crystal	space group	case	theory	remark	result
ZnInGaO4	R3m	Sb on In's site	HSE	this charge state isn't settled	r_min(Sb–O), charge state q = +2 2.01 Å; off-centre displacement of the Sb atom at charge +2 0.01 Å
bromellite (BeO)	-	substitutional antimony impurity at the beryllium site (SbBe)	r²SCAN	-	r_min(Sb–O), charge state q = 0 2.07 Å; off-centre displacement of the Sb atom at charge 0 0.20 Å; r_min(Sb–O), charge state q = -1 2.09 Å; off-centre displacement of the Sb atom at charge -1 0.29 Å; r_min(Sb–O), charge state q = -2 2.10 Å; off-centre displacement of the Sb atom at charge -2 0.32 Å